At the SevenNet-l3i5 (machine-learned potential) level, ordered Si0.5Ge0.125Sn0.375 [Cm] shows a mean atomic volume of 25.9 Å3/atom. According to PET-OMat-S (machine-learned potential), Cd2GeSiAs4 [I-4] (under 3 GPa) has a mean atomic volume of 24.4 Å3/atom.